Calculated properties

When Al(CH3)(ads) → Al(ads) + CH3(ads) on Ru(10-11) is calculated with RPBE//rev-vdW-DF2 (remark: this method puts whole depositions too far uphill), the reaction energy relative to isolated adsorbed species, without coadsorbate interactions is 0.31 eV.
When the surface reaction MoO2I2(ads) + Al(ads) → MoO2I(ads) + AlI(ads) on Mo(110) is calculated with RPBE//rev-vdW-DF2 (remark: this method puts whole depositions too far uphill; a bond is so stretched that an adsorbate may be little more than its pieces), the reaction energy relative to isolated adsorbed species, without coadsorbate interactions is 0.09 eV.